First-principles data

- RuCoAl₂ intermetallic (No. 4): DFT (PBEsol) density of states within about 0.2 eV of the Fermi level 0.774 states/eV per atom
- B1 AlP: revPBE+D3(BJ) density of states within about 0.2 eV of the Fermi level 0.301 states/eV per atom, mean Fermi velocity 6.632 10⁵ m/s, shear modulus (Hill average) 63.99 GPa, Young's modulus (Hill average) 162.4 GPa, elastic constant C11 243.1 GPa, elastic constant C12 54.47 GPa
- NiGe (Pm-3m): DFT-LDA density of states within about 0.2 eV of the Fermi level 0.455 states/eV per atom, mean Fermi velocity 6.899 10⁵ m/s, shear modulus (Hill average) 11.65 GPa, Young's modulus (Hill average) 34.17 GPa, elastic constant C11 189.4 GPa, elastic constant C12 156.4 GPa
- ThCr2Si2-type Pd₂LaAs₂: RPBE density of states within about 0.2 eV of the Fermi level 0.349 states/eV per atom
- Zr₆CN₃ (No. 146), ε_biax = -1.5% in the (0001) plane: DFT (PBE) density of states within about 0.2 eV of the Fermi level 0.618 states/eV per atom, energy relative to the unstrained cell 8.329 meV/atom, mean in-plane stress, positive in tension -6.083 GPa
- MnFe₂Co₃ intermetallic (No. 65): r2SCAN meta-GGA (remark: doubtful) density of states within about 0.2 eV of the Fermi level 0.183 states/eV per atom, spin polarisation near the Fermi level 58.99 %
- VW₂Ge₂Si₄ (No. 12): DFT-LDA density of states within about 0.2 eV of the Fermi level 0.323 states/eV per atom
- delta′-NbN (No. 194), (0001) in-plane biaxial strain of +3%, no out-of-plane cell relaxation: r2SCAN meta-GGA density of states within about 0.2 eV of the Fermi level 0.208 states/eV per atom, mean Fermi velocity 4.477 10⁵ m/s, energy relative to the unstrained cell 45.78 meV/atom, mean in-plane stress, positive in tension 21.76 GPa
- NbTeF₂ (No. 123): DFT (PBEsol) density of states within about 0.2 eV of the Fermi level 0.565 states/eV per atom, mean Fermi velocity 4.666 10⁵ m/s
- HfTa₂C₃ (hafnium tantalum carbide) (No. 139), uniaxially strained by -0.8% along [100]: DFT (PBEsol) density of states within about 0.2 eV of the Fermi level 0.286 states/eV per atom, energy relative to the unstrained cell 1.061 meV/atom, uniaxial stress, positive in tension -3.924 GPa
- TaSe2, sheet: DFT (PBEsol) density of states within about 0.2 eV of the Fermi level 0.605 states/eV per atom, mean in-plane Young's modulus of the sheet 80.35 N/m
- InSn (Cmme): DFT (PBE) density of states within about 0.2 eV of the Fermi level 0.470 states/eV per atom, mean Fermi velocity 10.11 10⁵ m/s
- Ga₂SeTe₂, nanosheet: DFT (PBE) density of states within about 0.2 eV of the Fermi level 0.402 states/eV per atom
- WTiO₄ (tungsten titanium oxide) (No. 65): LAK density of states within about 0.2 eV of the Fermi level 0.576 states/eV per atom
- WN (P63mc), on the lattice of NbN: r2SCAN+rVV10 density of states within about 0.2 eV of the Fermi level 0.777 states/eV per atom, mean Fermi velocity 3.731 10⁵ m/s
- Fe₂Ni intermetallic (No. 67): DFT-LDA density of states within about 0.2 eV of the Fermi level 1.084 states/eV per atom, spin polarisation near the Fermi level 4.04 %, largest spin moment on one atom 2.265 μB